Simulation summary

Task: estimate the Boltzmann equation in r²SCAN+U result for Sr2Cu(PO4)2 (C2/m) (remark: without scattering by spins).
Answer: κL,max/κL,min at 300 K from the r²SCAN+U phonon BTE 1.30, κ_lat along the lowest-conductivity axis (T = 300 K, BTE, r²SCAN+U) 2.46 W m⁻¹ K⁻¹ and mean phonon thermal conductivity κph at 300 K calculated using r2SCAN with a Hubbard U correction 2.90 W m⁻¹ K⁻¹

Q: What does Boltzmann equation in r²SCAN+U give for orthorhombic Fe4O3F5 (Cmcm, no. 63) (remark: without scattering by spins)?
A: The κL,max/κL,min at 300 K from the r²SCAN+U phonon BTE is 1.41, the κ_lat along the lowest-conductivity axis (T = 300 K, BTE, r²SCAN+U) is 5.86 W m⁻¹ K⁻¹ and the mean phonon thermal conductivity κph at 300 K calculated using r2SCAN with a Hubbard U correction is 6.88 W m⁻¹ K⁻¹.